We ran r2SCAN on a (110) slab of Mg5AgIn4 (P4/mmm, tetragonal) (9.2 Å film) and found that its mean nearest-neighbour (NN) spacing is 3.026 Å, its slab thickness between the outermost nuclei is 7.272 Å and its shortest interatomic distance is 2.760 Å.

We ran LDA on the Sb_S defect in HgIn4P4S (R3m, rhombohedral) (1 in 4) (remark: doubtful: the moment doesn't fit the electron count, so bands are partly filled on this k-mesh) and found that its calculated energy gap between occupied and unoccupied states is 0.000 eV.

We ran r2SCAN on Sc3Ag3Te2Se4 (C2/m) and found that its enthalpy of formation is -1.2 eV atom⁻¹.

We ran HSE06 on a (010) slab of CsRbIn2O2 (Cm, monoclinic) (7.1 Å film) (remark: doubtful: the cells may differ in a second way, such as a distortion that only some of them made, so their differences needn't come from the stated change) and found that its ionization potential (IP) is 3.6 eV.

We ran HSE06 on La6GaSb2 (P-62m) (remark: doubtful: it includes the strain energy of another functional's geometry) and found that its enthalpy of formation is -0.9 eV atom⁻¹.

We ran PET-OMat-S (machine-learned potential) on FeNi2 (I4/mmm, tetragonal) and found that its softest optical mode frequency at q = 0 (negative if unstable) is 174.5 cm-1.

We ran PET-OMat-S (machine-learned potential) on a (100) slab of AgCuSb (P4/nmm, tetragonal) (12.5 Å film) and found that its specific surface energy is 0.6 J m-2.

When RuCo2Ni (P-6m2, hexagonal) is calculated with r2SCAN, the enthalpy of formation is 0.1 eV atom⁻¹.